First-principles data

AlSb (space group #216), As substituting for Sb at an intrinsic stacking fault (ISF) on (111), charge state 0 | r²SCAN (VASP) | ΔV_rel at a site remote from the fault plane -14.6 Å3
reduced-density amorphous InGaZnO₄ (ρ = 4.75 g cm⁻³), O atom (bonded to 2 In and 2 Zn at 1.98 to 2.20 Å), melt-quench model no. 2, without defects | HSE06 on r²SCAN geometries (remark: such values missed their lab check; a learned potential made the glass) | C_Q(¹⁷O) -2.59 MHz
polar o-HfO₂ with 3.12% of the cations replaced by Mg and 1.56% of the O sites left vacant as compensation, (001) epitaxial film, biaxial strain of -3%, alloy modelled by one Hf₃₁MgO₆₃ SQS, spatially uniform switching by oxygen transit through the metal planes, via Pbcm | r²SCAN+rVV10 | cell volume per cation at the saddle point 31.82 Å3 | theoretical band gap Eg (at the transition state) 4.40 eV
clean (110) surface of molybdenum, inhibitor layer of butylamine (bound by BuNH2 → C4H10N* + ½ H2), in-plane cell area 1.54 nm² | RPBE//r²SCAN+rVV10 (remark: r2SCAN+rVV10 missed its lab check on layers' densities and losses) | saturation coverage, until sites run out or further molecules gain over 1.2 eV less than the first 4.6 molecules per nm²